Calculated properties

1. bismuth iron osmium oxide (BiFe<sub>2</sub>OsO<sub>8</sub>) [Cmmm, no. 65], 189Os Mössbauer resonance: DFT-r2SCAN quadrupole coupling (Os) -17.69 mm/s, field gradient Vzz (Os) -24.8 ×10²¹ V/m², field gradient's asymmetry (Os) 0.07
2. amorphous Co<sub>0.84</sub>B<sub>0.16</sub>: DFT-r2SCAN (remark: a learned potential made the glass) Young's modulus 139.248 GPa
3. zinc indium sulfide (Zn<sub>2</sub>In<sub>2</sub>S<sub>5</sub>) [R3m, no. 160]: MS2 calculated least direct gap 0.21 eV [experimental value: band gap = 2.65 eV (IIIa, 77 K, direct, E perpendicular to c, reflection)]
4. TiPtGa [P63/mmc]: DFT-r2SCAN width of hyperbolic range 0.00 eV
5. NaH<sub>6</sub>TeO<sub>6</sub>F [R3, no. 146]: r²SCAN+rVV10 rms displacement at 298 K (O, c) 0.112 Å, rms displacement at 298 K (O, perpendicular to c) 0.115 Å, rms displacement at 298 K (F, c) 0.132 Å, rms displacement at 298 K (F, perpendicular to c) 0.115 Å
6. Pt-Au compound Pt<sub>4</sub>Au [Immm, no. 71]: DFT-r2SCAN field gradient Vzz (Au) 1.14 ×10²¹ V/m², field gradient's asymmetry (Au) 0.64, quadrupole coupling size (Au) 15.1 MHz, highest NQR line (Au) 8.04 MHz
7. Pt2B [Pnnm]: DFT-r2SCAN field gradient Vzz (Pt) -15.0 ×10²¹ V/m², field gradient's asymmetry (Pt) 0.37
8. nickel gallium sulfide (NiGa<sub>2</sub>S<sub>4</sub>) [C2, no. 5]: DFT-r2SCAN electron mass (at 2° from the normal to the bc plane) 1.9 m_e, electron mass (at 2° from c) 2.6 m_e, electron mass (along b) 6.8 m_e
9. a-Sc<sub>0.7</sub>La<sub>0.3</sub>O<sub>1.5</sub>/GaN stack: DFT-r2SCAN (remark: a learned potential made the glass) insulator density 4.489 g/cm³, insulator's optical permittivity 4.085
10. FeOCl-type TiNI, Nb incorporated on the Ti sublattice, in equilibrium with the competing phases the host would decompose into: r²SCAN+rVV10 with HSE06 band edges (remark: further charges may be stable) formation energy with Fermi level at valence band top (charge +1) -0.65 eV, formation energy with Fermi level at valence band top (charge 0) -0.10 eV
11. zirconium vanadium germanide (ZrVGe) [P4/nmm, no. 129]: r²SCAN + SOC magnetic anisotropy constant 0.063 MJ/m³, magnetic anisotropy energy 0.020 meV per magnetic atom
12. Rh-Ir compound Rh<sub>8</sub>Ir [I4/mmm, no. 139], 193Ir Mössbauer resonance: DFT-r2SCAN quadrupole splitting (Ir) 0.08 mm/s, field gradient Vzz (Ir) 0.50 ×10²¹ V/m², field gradient's asymmetry (Ir) 0.00